Simulation summary

gaseous c-C4H2F4, name: 3,3,4,4-tetrafluorocyclobutene
functional: CCSD(T)//ωB97X-D3(BJ)
remark: not checked against measurements
adiabatic ionization potential with rearrangement of the cation: 10.64 eV
negative-ion vertical detachment energy: 0.70 eV

gaseous CH2BrI, name: bromoiodomethane
functional: PBE0-D3(BJ)//ωB97X-D3(BJ)
remark: not checked against measurements
adiabatic ionization potential with rearrangement of the cation: 9.34 eV
EA (adiabatic, anion made up of loosely associated fragments): 1.16 eV
VDE (fragmented anion, loosely held together): 3.18 eV

gaseous CoCl2(AsH3), name: (arsine)dichlorocobalt
functional: B2GP-PLYP-D3(BJ)//ωB97X-D3(BJ)
remark: not checked against measurements; a ground state's spin is unsure
adiabatic ionisation energy: 9.20 eV

gaseous ZnCl2, name: zinc dichloride
functional: r²SCAN-D4//ωB97X-D3(BJ)
remark: not checked against measurements
adiabatic ionisation energy: 11.25 eV
vertical first electron affinity: 0.32 eV
adiabatic electron affinity: 1.20 eV
negative-ion vertical detachment energy: 2.48 eV

gaseous H2O, name: water
functional: PBE0-D3(BJ)//ωB97X-D3(BJ)
remark: not checked against measurements
adiabatic ionisation energy: 12.40 eV

gaseous SeO2Br, name: bromodioxoselenium
functional: ωB97M-V//ωB97X-D3(BJ)
remark: not checked against measurements
adiabatic ionization potential with rearrangement of the cation: 8.93 eV
vertical first electron affinity: 3.99 eV
adiabatic electron affinity: 4.50 eV
negative-ion vertical detachment energy: 4.70 eV

gaseous HCS, name: thioformyl radical
functional: PBE0-D3(BJ)//ωB97X-D3(BJ)
adiabatic ionisation energy: 7.83 eV

gaseous InO2, name: indium dioxide
functional: B2GP-PLYP-D3(BJ)//ωB97X-D3(BJ)
remark: not checked against measurements; a ground state's spin is unsure
adiabatic ionisation energy: 9.75 eV

gaseous SiF3OSiF2
functional: ωB97M-V//ωB97X-D3(BJ)
remark: not checked against measurements
adiabatic ionization potential with rearrangement of the cation: 8.19 eV

gaseous WF2Cl, name: chlorodifluorotungsten
functional: ωB97M-V//ωB97X-D3(BJ)
remark: not checked against measurements; a ground state's spin is unsure
adiabatic ionisation energy: 8.41 eV

gaseous CF3OCHF2, name: difluoromethyl trifluoromethyl ether
functional: B2GP-PLYP-D3(BJ)//ωB97X-D3(BJ)
remark: the ion is at best metastable
adiabatic ionisation energy: 12.75 eV

gaseous RuH, name: ruthenium monohydride
functional: B2GP-PLYP-D3(BJ)//ωB97X-D3(BJ)
remark: not checked against measurements; a ground state's spin is unsure
adiabatic ionisation energy: 8.19 eV

gaseous IrF3(NH2), name: amidotrifluoroiridium
functional: CCSD(T)//ωB97X-D3(BJ)
remark: not checked against measurements; a ground state's spin is unsure
adiabatic ionisation energy: 10.28 eV

gaseous RhMe2, name: dimethylrhodium
functional: CCSD(T)//ωB97X-D3(BJ)
remark: not checked against measurements; a ground state's spin is unsure
adiabatic ionisation energy: 7.98 eV

gaseous CdI2, name: cadmium diiodide
functional: PBE0-D3(BJ)//ωB97X-D3(BJ)
remark: not checked against measurements
adiabatic ionisation energy: 9.23 eV
adiabatic electron affinity: 1.66 eV

gaseous Ir(NCMe), name: (acetonitrile)iridium
functional: ωB97M-V//ωB97X-D3(BJ)
remark: not checked against measurements
adiabatic ionisation energy: 6.70 eV

gaseous CHF2CFCF3
functional: ωB97M-V//ωB97X-D3(BJ)
remark: not checked against measurements
adiabatic ionisation energy: 9.64 eV

gaseous NI3, name: nitrogen triiodide
functional: ωB97M-V//ωB97X-D3(BJ)
remark: not checked against measurements
adiabatic ionisation energy: 8.24 eV
vertical first electron affinity: 1.98 eV
adiabatic electron affinity: 2.47 eV
negative-ion vertical detachment energy: 2.59 eV

gaseous Co(CO)3, name: tricarbonylcobalt
functional: ωB97M-V//ωB97X-D3(BJ)
remark: unsure, as CCSD(T) disagrees
adiabatic ionisation energy: 6.86 eV

gaseous MoO, name: molybdenum monoxide
functional: r²SCAN-D4//ωB97X-D3(BJ)
remark: a ground state's spin is unsure
adiabatic ionisation energy: 7.67 eV

gaseous GeCl2I2, name: dichlorodiiodogermane
functional: PBE0-D3(BJ)//ωB97X-D3(BJ)
remark: not checked against measurements
adiabatic ionisation energy: 9.42 eV
adiabatic electron affinity: 2.52 eV

gaseous IrF2Cl2, name: dichlorodifluoroiridium
functional: B2GP-PLYP-D3(BJ)//ωB97X-D3(BJ)
remark: not checked against measurements; a ground state's spin is unsure
adiabatic ionisation energy: 10.52 eV

gaseous Al(NEtMe)3, name: tris(ethylmethylamido)aluminium
functional: ωB97M-V//ωB97X-D3(BJ)
remark: not checked against measurements
adiabatic ionisation energy: 7.34 eV

gaseous GeHBr3, name: tribromogermane
functional: CCSD(T)//ωB97X-D3(BJ)
remark: not checked against measurements
adiabatic ionisation energy: 10.29 eV
vertical first electron affinity: 0.42 eV
adiabatic electron affinity: 1.63 eV
negative-ion vertical detachment energy: 3.08 eV